First-principles data

| Formula | Space group | System | Theory | Remark | Density of states N(E) averaged over approximately E<sub>F</sub> ± 0.4 eV [states/eV per atom] |
|---|---|---|---|---|---|
| KNi<sub>2</sub>Se<sub>2</sub> | I4/mmm, No. 139 | neutral vacant nickel site, 25-atom supercell | DFT (LDA) | doubtful: the average over energy may be far from the value at the Fermi level itself, and can even change the other way | 1.062 |